Calculated properties

compound & system & functional & remark & result \\
\hline
clean (100) surface of MgO & C atom (in C5HF6O2; bonded to 3 F and C; one of 2 alike) of reacted hexafluoroacetylacetone (enol) (split into C5HF6O2 (on Mg) and H (on O)), surface coverage 0.71 nm⁻² & r2SCAN ΔSCF on r2SCAN+rVV10 geometries & its lab check passed, but had no case like this; other products may be lower; less sure, as electrons probably drifted into a level that the hole pulls down & E$_{B}$(C 1s) (adsorbate-free surface E$_{vac}$ = 0, calibrated to one experimental line) 297.18 eV \\
bare GaN(10-10) & C atom (bonded to H, O and 2 C) of intact adsorbed AlMe2(OiPr), coverage 1.01 per nm² & PBEsol ΔSCF on r2SCAN+rVV10 geometries & its lab check passed, but had no case like this; at best metastable, as a reacted form is lower & E$_{B}$(C 1s) (adsorbate-free surface E$_{vac}$ = 0, calibrated to one experimental line) 291.36 eV \\
clean (001) face of TiSi$_{2}$ in the C54 structure & C atom (in C6H18N3Ti; bonded to 3 H and N; 5.1 Å above the adsorbate-free surface's top heavy atom; one of 5 alike) of reacted TiCp(NMe2)3 (split into C6H18N3Ti (on Si and Ti) and C5H5 (on Ti)), surface coverage 0.64 nm⁻² & r2SCAN ΔSCF on r2SCAN+rVV10 geometries & its lab check passed, but had no case like this; the thin slab distorts; the surface is metastable, as it has a lower form; other products may be lower; the hole is probably overscreened in this small cell; a charge-transfer final state, so the main line may lie higher & binding energy of the C 1s photoemission line (zero at the Fermi level, calibrated using one measured line) 286.02 eV \\
clean m-ZrO$_{2}$($\bar{1}$11) & C atom (in C4H9S; bonded to 2 H and 2 C; 2.5 Å above the adsorbate-free surface's top heavy atom) of reacted BuSH (split into C4H9S (on Zr) and H (on O)), surface coverage 0.75 nm⁻² & HSE06 ΔSCF on r2SCAN+rVV10 geometries & its lab check passed, but had no case like this; other products may be lower & E$_{B}$(C 1s) (adsorbate-free surface E$_{vac}$ = 0, calibrated to one experimental line) 289.87 eV \\